Calculated properties

## CuClI [P1], P1 order with 62% unlike pairs
DFT (r2SCAN) results
remark: doubtful: it includes the strain energy of another functional's geometry
energy relative to the P-1 order with 54% unlike pairs: 20.95 meV/atom